[PBEsol on HSE06 geometries] zinc blende Si0.5Ge0.5, N on the Si site, an ordered alloy, charge 0, spin 1/2, about Td symmetry, nucleus: Ge with 4 Si at 2.40 to 2.41 Å, 8.05 Å from the atom with the most spin, mean of 12 alike (remark: rough, as it's sensitive to the k-mesh; the isotropic part lacks core polarization): isotropic hyperfine coupling A_iso of the ⁷³Ge nucleus = -5.13 MHz, anisotropic ⁷³Ge hyperfine coupling constant b (A∥ = a + 2b) = -0.09 MHz
[DD-PBE0 on HSE06 geometries] diamond-cubic Ge, vacancy–F complex (V_Ge–F_i), at the measured lattice, charge -2, spin 1/2, about C1 symmetry, nucleus: Ge with 4 Ge at 2.46 to 2.54 Å, 5.61 Å from the atom with the most spin (remark: probably depends on the cell's size; sensitive to the k-mesh; the isotropic part lacks core polarization): isotropic hyperfine coupling A_iso of the ⁷³Ge nucleus = -26.2 MHz, anisotropic ⁷³Ge hyperfine coupling constant b (A∥ = a + 2b) = -2.70 MHz
[HSE06] alpha-quartz GeO2, B on the Ge site, charge 0, spin 1/2, about C1 symmetry, nucleus: Ge with 4 O at 1.73 to 1.78 Å, 1.78 Å from the atom with the most spin (remark: the isotropic part lacks core polarization): isotropic hyperfine coupling A_iso of the ⁷³Ge nucleus = 23.9 MHz, anisotropic ⁷³Ge hyperfine coupling constant b (A∥ = a + 2b) = 0.47 MHz
[PBEsol on HSE06 geometries] beta-Si3N4, Ge on the N site, charge -2, spin 1/2, on the N site with 3 Si at a mean 1.74 Å, about Cs symmetry, nucleus: Ge with 3 Si at 2.19 to 2.22 Å, part of the defect, 2.19 Å from the atom with the most spin (remark: this charge is never the stable one; the isotropic part lacks core polarization): isotropic hyperfine coupling A_iso of the ⁷³Ge nucleus = 1.55 MHz, anisotropic ⁷³Ge hyperfine coupling constant b (A∥ = a + 2b) = 0.13 MHz